First-principles data

diamond cubic elemental silicon, Al<sub>Si</sub>-Cr<sub>i</sub> pair, charge +1, spin 2, about Cs symmetry, nucleus: Cr with 1 Al at 2.48 Å and 9 Si at 2.53 to 2.83 Å, part of the defect and with the most spin; r²SCAN on HSE06 geometries; net spin within the atom's Voronoi cell 3.514 electrons